## AlAsSe3 (C2/m), I incorporated on the Se sublattice (ISe) (next to 2 Al and 1 As), site fraction 1/18
DFT (LDA) results
remark: doubtful: it includes the strain energy of another functional's geometry
ΔE_sub: 0.29 eV

## Zr2RhPt3Si4 (P-4m2), neutral vacancy on the Si sublattice (VSi) (site 3 of 3), 40-site supercell, all Δμ = 0 relative to the elemental phases
MS-B86bl results
remark: doubtful: it includes the strain energy of another functional's geometry
formation enthalpy: 3.52 eV

## Sr2MgPt4Ga3 (P-4m2), neutral Pt-on-Ga antisite (PtGa) (8-fold site), 40-site supercell, all Δμ = 0 relative to the elemental phases
rMS-RPBEl results
remark: doubtful: it includes the strain energy of another functional's geometry
formation enthalpy: 0.49 eV

## Ag2AlBSe4(1 0 0) slab (I-4), 11.5 Å slab
hybrid DFT (HSE06) results
calculated direct gap Eg,dir: 1.606 eV

## BaGaAl (P3m1), neutral Al vacancy, 54-atom cell, from the pure elements
N12 results
remark: doubtful: it includes the strain energy of another functional's geometry
formation enthalpy: 1.09 eV

## Ti3AgS6 (P-31c), Br substituting for S, 1 in 24
DFT (r2SCAN) results
unit-cell parameter a: 5.972 Å
lattice constant c: 12.84 Å
average bond length at the dopant site (4 nearest neighbors): 2.835 Å
relative change in volume per atom: 1.063 %

## LaPdAuSn2(0 1 0) slab (P2_1/m), 6.9 Å slab
DFT (PBEsol) results
calculated band gap Eg: 0.00 eV

## Ca3CuRhO6 (C2/c), neutral O interstitial, 44-atom cell, from the pure elements
DFT (r2SCAN) results
remark: doubtful: it includes the strain energy of another functional's geometry
formation enthalpy: 0.51 eV